[HISS] Si vacancy near the interface of nitrided SiO2 on 4H-SiC(11-20), 2.2 Å into the 4H-SiC from interface 1 (remark: one site in one model; the defect moves or rebonds away from this site; includes a wider rearrangement of the stack; the same calculation in HSE06 missed its lab check): E(+2/+1) − EV in terms of the 4H-SiC valence band edge = 1.32 eV, E(+1/0) − EV in terms of the 4H-SiC valence band edge = 1.91 eV, E(0/-2) − EV in terms of the 4H-SiC valence band edge = 2.66 eV